CeRu3B2(21-31) surface [P6/mmm] was studied in r2SCAN meta-GGA, where its vacuum work function equals 3.9 eV.

La2SbTe3(111) surface [P-4m2] was studied in r²SCAN+rVV10, where its vacuum work function equals 4.2 eV.

Sc2MgN(10-10) surface [P63/mmc] was studied in DFT-LDA, where its vacuum work function equals 3.4 eV.

Within r2SCAN meta-GGA, the (221) surface of BaPd3Au2 [Cmmm] is found to have a vacuum work function of 3.8 eV.

MgHf2N3(101) surface [Pnma] was studied in r2SCAN meta-GGA, where its vacuum work function equals 2.2 eV.

The (10-10) surface of TiNbN2 [P63/mmc] was studied in r2SCAN meta-GGA, where its vacuum work function equals 3.4 eV.

Sc5W2C7(30-1) surface [C2/m] was studied in r²SCAN+rVV10, where its vacuum work function equals 4.3 eV.

Within DFT-LDA, Ta2AlC(10-10) surface [P63/mmc] is found to have a vacuum work function of 4.3 eV.